Crystal, Case, Method, Remark, "Infrared intensity (per cell, summed over both in-plane directions) [km/mol]"
amorphous SiO2 surface model (OH coverage = 4.1 nm⁻²), "band of the bend of OH bonded to Si (the 2nd highest in wavenumber of 3 such; one mode per cell) at the reacting site before the step O-H* + SiH3(NiPr2) → O-SiH3* + HNiPr2, in-plane cell area of 1.5 nm²", DFT (PBEsol), "not checked against measurements; one small patch, and a learned potential made the glass; rough, from few k-points", 22